Calculated properties

## Sr3OS2 (C2/c)
r2SCAN results
magnitude of the S quadrupole coupling constant: 2.36 MHz
highest pure quadrupole resonance frequency of sulfur: 1.20 MHz

## orthorhombic Sc$_2$RhPtAl$_4$ (Amm2, No. 38)
r2SCAN results
σ$_{abs}$/V for a small spherical nanoparticle in water at λ = 400–700 nm: 19 μm²/μm³
σ$_{abs}$/V for a small spherical nanoparticle in water at λ = 700–1350 nm: 5.6 μm²/μm³

## Ba6Si2I3Br (C2/m)
r2SCAN+rVV10 results
Ba 5p orbital occupancy per atom: 6.0
occupied Ba 5p band centre relative to E$_F$: -14.10 eV
Si 3p orbital occupancy per atom: 4.4
occupied Si 3p band centre relative to E$_F$: -0.49 eV
I 5p orbital occupancy per atom: 5.7
occupied I 5p band centre relative to E$_F$: -4.74 eV

## Bi$_2$Au$_2$LaK (P$\bar{3}$m1)
r2SCAN+rVV10 results
N(E$_F$) with SOC: 0.23 per eV per atom

## Pt$_7$Pd$_2$NiSb$_2$ (Cmmm)
HSE06 results
computed band-gap energy: 0.00 eV

## AmGe(PO4)2 (C2/m)
r2SCAN results
electron effective mass: 0.49 m_e

## Ni$_{21}$Er$_2$B$_6$ (Fm$\bar{3}$m)
r2SCAN results
shear modulus G: 85.8 GPa
elastic modulus: 228 GPa
transverse contraction ratio: 0.33
mass per unit volume: 9.23 g/cc
incompressibility K: 221 GPa
universal anisotropic index: 0.02

## GaBa$_4$O (Pmn2$_1$)
r2SCAN results
mean Bader effective charge Q$_B$ of Ba: 0.91 e
mean Bader effective charge Q$_B$ of Ga: -2.13 e
mean Bader effective charge Q$_B$ of O: -1.49 e